With r2SCAN meta-GGA, we obtain for Fr$_2$PbF$_4$ (space group Fd$\bar{3}$m) a computed band gap E$_g$ of 4.63 eV.

Calculations on VBO$_4$ (space group I$\bar{4}$) (temperature: 1200) with PET-OMAD, by classical dynamics at 300 K yield a linear thermal expansion coefficient at 300 K from molecular dynamics with a universal interatomic potential of -6.6 10⁻⁶/K.